r2SCAN+rVV10 gives Ag<sub>Al</sub> in zinc aluminate spinel [Fd-3m] (1 of 8 replaced) a total magnetization of the cell of 2 μB and a largest local magnetic moment (spin contribution) of 0.789 μB. r2SCAN+D3(BJ) predicts that Li<sub>Te</sub>[0] (next to 2 Bi, 3 Li and 1 Y) in Li<sub>2</sub>YBiTe<sub>4</sub> [P2/m] (32 atoms per supercell) has a total magnetization of the cell of 1 μB and a largest local magnetic moment (spin contribution) of 0.211 μB. HSE06 predicts that Ag<sub>Cd</sub> (site 1 of 3) in Mg<sub>2</sub>Cd<sub>3</sub>ZnS<sub>6</sub> [P3m1] (1 of 12 replaced) (remark: doubtful) has a total magnetization of the cell of 0.000 μB and a largest local magnetic moment (spin contribution) of 0.000 μB. LDA predicts that Sn substituting for Al (site 1 of 2) in CaAl2O4 [P21/m] (1 in 8) has a total magnetization of the cell of 0.967 μB and a largest local magnetic moment (spin contribution) of 0.559 μB.